Calculated properties

Compound & Space group & System & Method & Result & expt. \\
\hline
anti-NiAs-type NbN & - & -0.8% uniaxial strain along [0001] & DFT-LDA & theoretical VBM–CBM gap 0.00 eV & unstrained NbN (δ, cubic, Fm-3m): band gap = 0 eV (a metal, no gap) \\
rhombohedral Bi2SnSe2Te2 & #160 & +0.8% biaxial strain in the (0001) plane & r2SCAN+rVV10 & volume per atom 31.5 Å^3/atom & - \\